First-principles data

## orthorhombic Hf2WTiO8 (C222)
optPBE-vdW results
enthalpy of formation: -3.1 eV per atom